Computed values

Within ωB97M-V//ωB97X-D3(BJ), the gas-phase dissociative ionization e⁻ + BH(tBu)2 → B(tBu)2⁺ + H + 2 e⁻ (remark: not checked against measurements) is found to have a thermodynamic threshold energy at 0 K of 9.81 eV.
Within RPBE, a normal Si-O bond close to the Si(001)/Si4O5N2 interface (1.4 Å into the amorphous Si4O5N2 from interface 1, total charge 0, reaction: among the atoms of Si-O + H2, a step that breaks H-H and forms Si-H and O-H) (remark: one path at one site in one model; not checked against measurements) is found to have an IS energy referenced to the separated reactants, neutral site and gas-phase H2 of 0.12 eV.
The band of the skeletal bend at N bonded to two C, Ru and Ti (the lower in wavenumber of 2 such; one mode per cell) at the reacting site after the step Ti(NMe2)4 → Ti(NMe2)3* + NMe2* on O/Ru(0001) at θ = 1/4 ML, hcp hollow sites, (2×2) (1.0 nm² per periodic cell) was studied in rev-vdW-DF2 (remark: such values missed their lab check in r2SCAN+rVV10; the product may have lower forms), where its band position (harmonic approximation) equals 446 cm⁻¹.
Within harmonic transition-state theory on optB88-vdW//rev-vdW-DF2, the elementary step SiHI2* → SiHI* + I* on the Si-terminated (210) surface of HfSi (cell with b < c < a) (remark: the same calculation in rev-vdW-DF2 missed its lab check on barriers) is found to have a log10 of the backward rate constant in site⁻¹ s⁻¹ at 300 °C and unit coverages of 9.7.
a free-standing Hf0.5Zr0.5O2 slab (parent phase: tetragonal P42/nmc, orientation: (101), cation layers: 6) (hkl referred to a 3.6×3.6×5.2 Å cell, Hf/Zr alternating planes, clean surfaces, 2 Sc substituting Hf and 1 O vacancy per 45 Å², dopants in cation layer 2) was studied in PBEsol on r2SCAN+rVV10 geometries (remark: the same calculation in r2SCAN+rVV10 missed its lab check; the doped film is only metastable; the doped film is only metastable with the dopants in the middle; includes a rearrangement of a face with the dopants in the middle), where its ΔE_seg from the slab center, negative if favorable equals -0.483 eV per Sc.
Within HSE06 hybrid DFT, aluminum incorporated on the silicon sublattice complexed with fluorine incorporated on the carbon sublattice in 4H-SiC (4H polytype, charge +1, spin 1/2, on the hexagonal site of Si and the quasi-cubic site of C, about Cs symmetry, nucleus: Si with 4 C at 1.87 to 1.89 Å, 3.08 Å from the atom with the most spin) (remark: this charge is never the stable one) is found to have an atomic spin population (Voronoi partitioning) of 0.010 electrons, a PAW-sphere s spin population of the atom of 0.003 electrons, a l = 1 component of the spin population in the atom's PAW sphere of 0.001 electrons and a d-projected spin magnetization within the atom's PAW sphere of 0.001 electrons.
Within HSE06 hybrid DFT, an iridium interstitial in baddeleyite-type HfO2 (q = +2, S = 1/2, approximately C_i symmetry) is found to have a N↑ − N↓ summed over all Hf atoms of 0.00 electrons, a N↑ − N↓ summed over all Ir atoms of 0.78 electrons and a N↑ − N↓ summed over all O atoms of 0.22 electrons.
Within r2SCAN on HSE06 geometries, Mg on Al's site next to N on O's site in θ-Al2O3 (space group C2/m) (charge +1, spin 1/2, on the O site with 3 Al at a mean 1.83 Å and the Al site with 6 O at a mean 1.93 Å, about C1 symmetry, nucleus: O with 3 Al at 1.73 to 1.87 Å, 2.71 Å from the atom with the most spin) is found to have an oxygen-17 quadrupole coupling constant (QCC) of 3.61 MHz and an atomic spin population (Voronoi partitioning) of 0.025 electrons.
the EI channel yielding rearranged [N(Si(CH3)3)2]⁺ and neutral ZrCl3 from gas-phase ZrCl3(N(Si(CH3)3)2), with 2 electrons outgoing (hmds: bis(trimethylsilyl)amido) was studied in PBE0-D3(BJ)//ωB97X-D3(BJ) (remark: not checked against measurements), where its thermodynamic threshold energy at 0 K equals 10.19 eV.
Within r2SCAN meta-GGA, the 11 O atoms (those within 4 Å of the defect) at an O vacancy holding one H (charge +1; as H on metal; the missing O was bonded to 2 In and 1 Ga; nearest metals Ga at 1.9 Å, In at 2.1 Å, In at 2.4 Å, Ga at 3.0 Å and In at 3.1 Å) in indium gallium oxide (amorphous, 2 In per 1 Ga) (remark: not checked against measurements; a learned potential made the glass; without the cell's charged background, about 0.2 eV higher per unit of positive charge) is found to have an initial-state ⟨E_B(defect) − E_B(no defect)⟩ for the O 1s level of the same atoms of 0.22 eV.
gaseous Cu(nacnac)(N2) (name: (N,N'-dimethyl-2,4-pentanediiminato)(dinitrogen)copper) was studied in r2SCAN-D4//ωB97X-D3(BJ) (remark: not checked against measurements), where its vertical ionisation energy (VIE) equals 6.64 eV and its AIE equals 6.62 eV.
Within PBEsol on r2SCAN+rVV10 geometries, a free-standing (100) film of 4 cation layers cut from polar orthorhombic (Pca21) Hf0.5Zr0.5O2 (polar axis c, Hf and Zr in alternate planes, with 2 × (O replaced by 2 F) on each face per 26 Å² cell) (remark: not checked against measurements; the bare film is only metastable) is found to have a reaction energy relative to the bare film per O replaced by 2 F, consuming HF and releasing H2O (negative if favorable) of -2.015 eV.